Simulation summary

Li$_{2}$S in Fm$\bar{3}$m, same cell size and shape as Li$_{2}$Se; PBEsol; lowest optical phonon at the zone centre (negative if imaginary) 249.8 cm⁻¹; mean electronic relative permittivity 3.880; long-wavelength refractive index (mean over directions) 1.970; birefringence (extraordinary less ordinary index) 0.000
Al$_{3}$P$_{2}$As in P3m1, biaxial ε$_{∥}$ = +1.6%, (0001) plane; PBE; lowest optical phonon at the zone centre (negative if imaginary) 80.05 cm⁻¹; mean electronic relative permittivity 8.668
Zn$_{2}$SiMoO$_{7}$ in Cm, same cell size and shape as Cd$_{2}$SiMoO$_{7}$; PBEsol (remark: doubtful); hole mass (harmonic mean over directions) 2.950 m_e
InB$_{5}$N$_{6}$ in R32; PBE+D3(BJ) (remark: doubtful); hole mass (harmonic mean over directions) 0.750 m_e